Within SevenNet-l3i5+D3(BJ) (machine-learned potential), cubic Ba2PbTiO6 (No. 225) is found to have a longitudinal sound speed in the polycrystalline material of 5.872 km/s, a S-wave velocity of the polycrystalline material of 3.326 km/s and a θD from elastic constants of 452.0 K.
tetragonal TiTaRuCu (No. 99) was studied in PBEsol (remark: doubtful: it includes the strain energy of another functional's geometry), where its enthalpy of formation equals -0.24 eV per atom.
Within optB88-vdW, orthorhombic CaCl2 (No. 58) (remark: without LO-TO splitting) is found to have a highest Γ-point phonon frequency of 250 1/cm.
As measured, unstrained VO2 (low-temperature phase, P21/c) has a highest zone-centre phonon of 710 cm⁻¹ (infrared-active, E perpendicular to a_m, infrared spectroscopy). Within PET-OMat-S (machine-learned potential), tetragonal VO2 (No. 136) (using the SnO2 cell parameters) (remark: without LO-TO splitting) is found to have a highest Γ-point phonon frequency of 467 1/cm.
trigonal InSbNAs (No. 156) was studied in r2SCAN, where its enthalpy of formation equals 0.30 eV per atom.
Within PBE, monoclinic FeCoPt2B4 (No. 6) (ε_biax = +0.8% in the (100) plane) (remark: doubtful: the average over energy may be far from the value at the Fermi level itself, and can even change the other way) is found to have a density of electronic states g(E) within roughly 0.2 eV on either side of the Fermi level of 0.242 states/eV per atom.
trigonal ordered Hg0.5Zn0.5Se (No. 156) (ε_biax = -0.8% in the (0001) plane) was studied in r2SCAN, where its energy relative to the unstrained structure equals 0.943 meV/atom and its average in-plane stress (σxx + σyy)/2 (tensile > 0) equals -0.717 GPa.
monoclinic TiSi2O6 (No. 5) was studied in HSE06, where its computed energy gap equals 6.13 eV.
Within PBE, LaZnPO (P4/nmm) is found to have an average volume per atom of 18.3 Å³ per atom.
tetragonal ordered Ga0.8Al0.2As (No. 119) was studied in LDA, where its hole effective mass (harmonic mean over directions) equals 0.104 m_e, its Hill-averaged shear modulus GH equals 45.26 GPa, its Young's modulus (Voigt–Reuss–Hill average) equals 112.7 GPa, its νH equals 0.245 and its theoretical Vickers hardness (Hv, empirical model) equals 6.834 GPa.
Within r2SCAN+D3(BJ), trigonal WHfS4 (No. 164) (using the WMoS4 cell parameters) is found to have an average distance from each atom to its closest neighbor of 2.432 Å and an average Hf-site bond length (6 nearest neighbors) of 2.462 Å.
A sheet of W2Se3O was studied in PBEsol (remark: without LO-TO splitting), where its highest Γ-point phonon frequency equals 547 1/cm.
Within r2SCAN+D3(BJ), tetragonal Cs3NbO8 (No. 121) (using the Rb3NbO8 cell parameters) is found to have a computed Eg^dir of 3.671 eV.
orthorhombic PbSnSSe (No. 25) was studied in PBEsol, where its enthalpy of formation equals -0.48 eV per atom.
Within r2SCAN, Sn2GeSi3N8 (Pm) (+2.25% shear strain between [010] and [100]) is found to have a computed energy gap of 2.27 eV.
Na2NiAlF7 weberite was studied in PBE+U, where its enthalpy of formation equals -3.19 eV per atom.
Within r2SCAN, hexagonal Ru3Co (No. 187) is found to have a magnetization M of 0.39 μB/atom.
Within PBE, Cs2AgCrCl6 (P-3m1) is found to have a B0 of 9 GPa.
Within SevenNet-0 (machine-learned potential), cubic CeOTe (No. 216) (remark: without LO-TO splitting) is found to have a highest Γ-point phonon frequency of 194 1/cm.
Within PBEsol, orthorhombic ordered MnSe0.5Te0.5 (No. 21) (+1% uniaxial deformation along [001]) is found to have a cell length a of 5.775 Å, a lattice parameter b of 5.943 Å, a c-axis lattice parameter of 5.979 Å, a ρ_calc of 5.121 g/cm3, an average distance from each atom to its closest neighbor of 2.512 Å and a minimum first-shell coordination distance d_min of Te of 2.649 Å.
In the lab, PbTiO3 (P4mm) shows a Young's modulus of 81 GPa (298 K). In the lab, PbTiO3 (tetragonal perovskite, P4mm) shows a Poisson's ratio of 0.2. cubic PbTiO3 (Pm-3m) (started as Pmmm) was studied in MACE-MPA-0 (machine-learned potential), where its Hill-averaged shear modulus GH equals 89.15 GPa, its Young's modulus (Voigt–Reuss–Hill average) equals 228.8 GPa, its ΔE relative to P4mm equals 47.40 meV/atom, its νH equals 0.283, its longitudinal sound speed in the polycrystalline material equals 6.067 km/s and its S-wave velocity of the polycrystalline material equals 3.336 km/s.
A 2D sheet of HfNBr was studied in PBEsol (remark: without LO-TO splitting), where its highest Γ-point phonon frequency equals 682 1/cm.
Within PBEsol, monoclinic WMo5 (No. 10) (-1% uniaxial deformation along [100]) is found to have a largest Mo–ligand distance in the first coordination shell of 2.726 Å and an average transverse strain of 0.329 %.
Within EAM (force field), PtCo2Ni (P4/mmm) (remark: without LO-TO splitting) is found to have a highest Γ-point phonon frequency of 282 1/cm.
monoclinic MgCdZn4O6 (No. 10) (ε_biax = -0.8% in the (001) plane) was studied in r2SCAN, where its largest Mg–ligand distance in the first coordination shell equals 2.178 Å.
Within PBEsol, MnCoTi2O6 (R3) is found to have a magnetization M of 0.20 μB/atom.
rhombohedral Hf4C3N (No. 166) (ε_biax = -0.5% in the (0001) plane) was studied in PET-OMAD-S (machine-learned potential), where its energy relative to the unstrained structure equals 0.920 meV/atom and its average in-plane stress (σxx + σyy)/2 (tensile > 0) equals -2.447 GPa.
Within PBE, monoclinic PtCo7Ge7Si (No. 8) (ε_biax = -3% in the (010) plane, all other strains zero) (remark: doubtful) is found to have a density of electronic states g(E) within roughly 0.4 eV on either side of the Fermi level of 0.548 states/eV per atom.
Within PBE, a 2D sheet of LaBr2 is found to have a cell length a of 4.148 Å, an average distance from each atom to its closest neighbor of 3.061 Å, a geometric thickness (center to center of the outermost atoms) of 3.814 Å, a minimum first-shell coordination distance d_min of La of 3.061 Å and a largest La–ligand distance in the first coordination shell of 3.061 Å.
Within r2SCAN, trigonal MgCdZnTe3 (No. 156) is found to have an average electron effective mass of 0.13 m_e.
Within AM05, trigonal In2GaP3 (No. 156) (using the In2GaAs3 cell parameters) is found to have a computed energy gap of 0.00 eV.
cubic Mo4GaSe8 (ε_biax = +0.8% in the (001) plane) was studied in PBEsol (remark: doubtful: the smearing may have much effect on the result), where its magnetization M equals 0.06 μB/atom.